an isolated pair of neutral K and As atoms, lowest electronic state found, relative to the separate atoms by scalar-relativistic r2SCAN (remark: not checked against measurements) => interaction energy (0.2 Å apart) 11522.6 eV, interaction energy (0.25 Å apart) 7035.4 eV, interaction energy (0.3 Å apart) 4558.5 eV, interaction energy (0.35 Å apart) 3122.9 eV, interaction energy (0.4 Å apart) 2242.5 eV, interaction energy (0.45 Å apart) 1642.5 eV
pair of neutral V and I atoms in vacuum, lowest-energy electronic solution found, vs. two non-interacting atoms by scalar-relativistic PBE0 (remark: not checked against measurements) => interaction energy (2.2 Å apart) -2.265 eV
Kr–Kr pair (neutral atoms, isolated), lowest-energy electronic solution found, vs. two non-interacting atoms by scalar-relativistic LDA (remark: the same calculation in r2SCAN missed its lab check on noble gases' repulsion below 80 eV) => interaction energy (2.2 Å apart) 3.973 eV, interaction energy (2.4 Å apart) 2.000 eV, interaction energy (2.6 Å apart) 0.951 eV, interaction energy (2.8 Å apart) 0.414 eV, interaction energy (3 Å apart) 0.150 eV, interaction energy (3.25 Å apart) 0.013 eV
an isolated pair of neutral B and Y atoms, lowest electronic state found, relative to the separate atoms by scalar-relativistic Hartree-Fock (remark: not checked against measurements) => interaction energy (0.125 Å apart) 9171.0 eV, interaction energy (0.15 Å apart) 6619.8 eV, interaction energy (0.2 Å apart) 3843.4 eV, interaction energy (0.25 Å apart) 2493.0 eV, interaction energy (0.3 Å apart) 1711.2 eV, interaction energy (0.35 Å apart) 1189.8 eV
an isolated pair of neutral Cl and Ru atoms, lowest electronic state found, relative to the separate atoms by scalar-relativistic r2SCAN (remark: not checked against measurements) => interaction energy (1.2 Å apart) 40.13 eV, interaction energy (1.3 Å apart) 24.69 eV, interaction energy (1.4 Å apart) 14.69 eV, interaction energy (1.5 Å apart) 7.783 eV, interaction energy (1.6 Å apart) 3.232 eV, interaction energy (1.8 Å apart) -1.554 eV
pair of neutral Ru and Te atoms in vacuum, lowest-energy electronic solution found, vs. two non-interacting atoms by scalar-relativistic ωB97M-V (remark: not checked against measurements) => interaction energy (0.35 Å apart) 8751.0 eV, interaction energy (0.4 Å apart) 6029.7 eV, interaction energy (0.45 Å apart) 4351.4 eV, interaction energy (0.5 Å apart) 3238.9 eV, interaction energy (0.6 Å apart) 1851.8 eV, interaction energy (0.7 Å apart) 1065.1 eV
pair of neutral Ru and Cs atoms in vacuum, lowest-energy electronic solution found, vs. two non-interacting atoms by scalar-relativistic LDA (remark: not checked against measurements) => interaction energy (2.4 Å apart) -2.047 eV
pair of neutral B and Mg atoms in vacuum, lowest-energy electronic solution found, vs. two non-interacting atoms by scalar-relativistic PBE0 (remark: not checked against measurements) => interaction energy (2.2 Å apart) -0.623 eV
pair of neutral Nb and La atoms in vacuum, lowest-energy electronic solution found, vs. two non-interacting atoms by scalar-relativistic MP2 (remark: not checked against measurements) => interaction energy (0.35 Å apart) 8716.6 eV, interaction energy (0.4 Å apart) 5996.4 eV, interaction energy (0.45 Å apart) 4314.1 eV, interaction energy (0.5 Å apart) 3195.4 eV, interaction energy (0.6 Å apart) 1820.2 eV, interaction energy (0.7 Å apart) 1050.5 eV
an isolated pair of neutral Be and In atoms, lowest electronic state found, relative to the separate atoms by scalar-relativistic r2SCAN (remark: not checked against measurements) => interaction energy (1.5 Å apart) 5.748 eV, interaction energy (1.6 Å apart) 3.736 eV, interaction energy (1.8 Å apart) 1.365 eV, interaction energy (2 Å apart) 0.157 eV, interaction energy (2.2 Å apart) -0.538 eV, interaction energy (2.4 Å apart) -0.791 eV
pair of neutral Co and Te atoms in vacuum, lowest-energy electronic solution found, vs. two non-interacting atoms by scalar-relativistic PBE0 (remark: not checked against measurements) => interaction energy (2.2 Å apart) -2.435 eV
pair of neutral He and Mg atoms in vacuum, lowest-energy electronic solution found, vs. two non-interacting atoms by scalar-relativistic CCSD(T) (remark: not checked against measurements) => interaction energy (0.6 Å apart) 63.82 eV, interaction energy (0.7 Å apart) 40.69 eV, interaction energy (0.8 Å apart) 25.90 eV, interaction energy (0.9 Å apart) 16.63 eV, interaction energy (1 Å apart) 10.85 eV, interaction energy (1.1 Å apart) 7.250 eV